compound  symmetry  case  theory  defect formation energy (no ionic relaxation) [eV]  ΔM_tot [Bohr magnetons]
L12 TiPt3  Pm-3m  neutral Ti monovacancy, Ti-rich  r2SCAN  2.73  0.0
wurtzite cadmium selenide  -  neutral Se monovacancy, Se-rich  r2SCAN+rVV10  3.75  0.0